Computed values

Crystal, Symmetry, Functional, Resistivity times mean free path along worst axis [×10⁻¹⁶ Ω m²]
La2NiTe, R-3m, r2SCAN+rVV10, 82.3